First-principles data

Q: What does PBEsol give for NaAsCO (space group R-3)?
A: The ΔE_f is -0.04 eV atom⁻¹.

Task: estimate the MACE-MPA-0 (machine-learned potential) result for the rubidium lanthanum gold bromide RbLaAu2Br6 (space group R3).
Answer: ΔE_f -1.22 eV atom⁻¹

Q: What does SevenNet-l3i5 (machine-learned potential) give for the bismuth antimonide BiSb3 (space group R-3m)?
A: The ΔE_f is -0.01 eV atom⁻¹.

Task: estimate the PBEsol result for Cs2Sn2Br5I (space group Amm2).
Answer: ΔE_f -1.32 eV atom⁻¹

Q: What does HSE06 give for CuGeSb (space group P213)?
A: The ΔE_f is 0.23 eV atom⁻¹.

Task: estimate the LDA result for Ta8Ge3C (space group P422) (remark: doubtful: it includes the strain energy of another functional's geometry).
Answer: ΔE_f -0.22 eV atom⁻¹

Q: What does r2SCAN give for intermetallic CaMg2Pd3 (space group P4/mmm)?
A: The ΔE_f is -0.66 eV atom⁻¹.

Task: estimate the rSCAN result for B4N2PAs (space group P3m1).
Answer: ΔE_f -0.10 eV atom⁻¹

Task: estimate the rSCAN result for intermetallic CaHf2Ir2 (space group I4/mmm).
Answer: ΔE_f -0.87 eV atom⁻¹

Q: What does SevenNet-0+D3(BJ) (machine-learned potential) give for the lithium potassium bismuth chloride LiK2BiCl6 (space group R3) (remark: doubtful)?
A: The ΔE_f is -1.76 eV atom⁻¹.

Q: What does BEEF-vdW give for the iron gallium antimonide Fe3GaSb2 (space group P6/mmm)?
A: The ΔE_f is 0.07 eV atom⁻¹.

Q: What does HSE06 give for the yttrium scandium indium nitride YSc3In2N6 (space group P3m1)?
A: The ΔE_f is -1.23 eV atom⁻¹.

Q: What does r2SCAN give for Cs3Rb3H3BrCl2 (space group Cm)?
A: The ΔE_f is -1.21 eV atom⁻¹.

Task: estimate the r2SCAN result for Ag2SnS2Se (space group Cmc21).
Answer: ΔE_f -0.32 eV atom⁻¹

Q: What does BLYP give for V2GaC (space group P63/mmc) (remark: doubtful: it includes the strain energy of another functional's geometry)?
A: The ΔE_f is -0.50 eV atom⁻¹.

Task: estimate the HSE06 result for intermetallic Nb4Al3 (space group P6/mmm).
Answer: ΔE_f -0.35 eV atom⁻¹